First-principles data

PBEsol predicts that ordered Sr₀.₂₅Ca₀.₇₅Ge (No. 8) has a density of electronic states g(E) within roughly 0.4 eV on either side of the Fermi level of 0.426 states/eV per atom, a Hill shear modulus of 33.86 GPa, a Young's modulus (Voigt–Reuss–Hill average) of 82.24 GPa, an ω_max(Γ) of the simulation cell of 213.8 1/cm, a SrGe–CaGe mixing energy (Cmcm endmembers as reference) of 10.36 meV per atom and a Poisson's ratio (Hill) of 0.214.